Simulation summary

RPBE run on Cs4F2ICl (P4/m), Te substituting for Cl, 1 in 4 finished: calculated largest gap near E_F = 3.066 eV, calculated E_gap (HOMO-LUMO) = 0.442 eV
DFT-PBEsol run on VO2(R) finished: density of states N(E) averaged over approximately E_F ± 0.2 eV = 0.503 states/eV per atom, spin polarization P close to the Fermi level = 83.25 %, maximum atom-resolved spin moment = 0.801 μB
DFT-PBE run on InAlCO (P3m1), (11-20) slab, 5.1 Å film finished: density of states N(E) averaged over approximately E_F ± 0.2 eV = 0.332 states/eV per atom
DFT-PBEsol run on ZrGeSi4N8 (Pm) finished: m_e* = 0.73 m_e
DFT-PBEsol run on orthorhombic Cu2GeSe3, (100) slab, 6.0 Å film finished: surface energy = 0.4 J m-2
MACE-MPA-0 (machine-learned potential) run on CuAg3SO (R3m) finished: formation energy per atom = -0.2 eV atom⁻¹
HSE06@PBE run on lonsdaleite (C) (P63/mmc) finished: calculated smallest direct gap = 6.276 eV; vs measured: C (diamond, Fd-3m): smallest direct gap = 7.3 eV (Γ25'v to Γ15c)
PET-OMat-S (machine-learned potential) run on FeBC (P63mc), (10-10) slab, 7.1 Å film (remark: doubtful: the cells may differ in a second way, such as a distortion that only some of them made, so their differences needn't come from the stated change) finished: surface energy = 1.9 J m-2
DFT-r2SCAN run on Ti4Al2CN (P-3m1), tin-on-aluminum substitution, 1 in 8 finished: density of states N(E) averaged over approximately E_F ± 0.4 eV = 0.402 states/eV per atom
DFT-PBE run on GaPb2Sn2 (P2/c), (100) slab, 18.3 Å film finished: vacuum work function = 3.9 eV
WC run on CoCu (P-6m2), (11-20) slab, 6.1 Å film finished: net spin moment = 0.9 Bohr magnetons per atom
DFT-PBE run on ordered Sn0.25Si0.25Ge0.5 (R3m), (11-20) slab, 4.1 Å film, hydrogen-capped finished: ionization energy = 4.9 eV
EAM (force field) run on CoNiAl2 (P4/mmm) finished: volume per atom = 12 A^3/atom
DFT-PBE run on RuFe2 (Fmmm), (001) slab, 6.2 Å film finished: surface energy = 2.5 J m-2
DFT-r2SCAN run on chalcopyrite AgGaS2 (I-42d), (110) surface, 18.0 Å film finished: ionization energy = 6.2 eV
PBE+D3(BJ) run on TaSn3Se8 (P2/m), freestanding sheet, 2 layers finished: mean nearest-neighbour distance = 2.655 Å, vertical height h between the lowest and highest atoms = 9.514 Å, mean spacing of neighbouring layers = 6.063 Å
PET-OMat-S (machine-learned potential) run on Ag3Au (P-3m1) finished: volume per atom = 18 A^3/atom
DFT-PBE run on TaS2, Br substituting for S in a sheet, under +1% of biaxial strain in its plane, 1 in 24 finished: length of lattice vector a = 3.373 Å, vertical height h between the lowest and highest atoms = 3.407 Å, average distance from the impurity site to the 3 nearest atoms = 2.756 Å, per-atom area change ΔA/A_0 = 0.000 %
DFT-PBE run on SrGe2, thin (11-20)-oriented layer, about 8 Å thick, with La for the outermost Sr finished: vacuum work function = 3.9 eV
r2SCAN+rVV10 run on SnWS3Se (P3m1), Br substituting for Se, 1 in 4 finished: calculated largest gap near E_F = 0.297 eV, calculated E_gap (HOMO-LUMO) = 0.000 eV
DFT-PBE run on ordered Ge0.5Si2.5N4 (Pm), carbon-on-nitrogen substitution (site 3 of 8), 1 in 16 finished: total spin magnetic moment of the cell = 1 μB, maximum atom-resolved spin moment = 0.390 μB
DFT-PBE run on ordered NbAs0.5P0.5 (Pc), (010) slab, 14.3 Å film finished: electron affinity = 4.0 eV
DFT-PBEsol run on ordered Ta0.5Nb0.5N (P-6m2), (11-20) slab, 5.9 Å film finished: mean nearest-neighbour distance = 2.059 Å, slab thickness between the outermost nuclei = 4.363 Å, closest atom–atom distance = 1.995 Å
MACE-MPA-0 (machine-learned potential) run on TaWN2 (P3m1), (11-20) surface, 7.7 Å film finished: surface energy = 1.0 J m-2
DFT-PBE run on chalcostibite CuSbS2, (010) slab, 5.7 Å film finished: electron affinity = 4.1 eV; vs measured: CuSbS2 (Pnma): electron affinity = 3.43 eV (XPS)
DFT-PBE run on ZrTaB2 (R-3m), (10-10) slab, 3.9 Å film finished: density of states N(E) averaged over approximately E_F ± 0.2 eV = 0.491 states/eV per atom
rVV10 run on Bi4Sb2STe8 (C2/m) finished: volume per atom = 34 A^3/atom
PBE+D3(BJ) run on SnCuO2 (P4mm), freestanding sheet, 4 layers (remark: doubtful) finished: vacuum work function = 5.1 eV
DFT (LDA) run on Y3BiSe4 (Pm-3m) finished: density of states N(E) averaged over approximately E_F ± 0.4 eV = 0.515 states/eV per atom
DFT-PBEsol run on chalcopyrite MgSiAs2 (I-42d), germanium-on-arsenic substitution, 1 in 16 finished: total spin magnetic moment of the cell = 1 μB, maximum atom-resolved spin moment = 0.127 μB
SCAN run on Na2LiN3C3O3 (Cm) finished: hole effective mass m_h* harmonically averaged over directions = 2.478 m_e
DFT-PBE run on fluorite-type NiSi2, (110) slab, 5.7 Å film (remark: doubtful: it includes the strain energy of another functional's geometry) finished: surface energy = 1.3 J m-2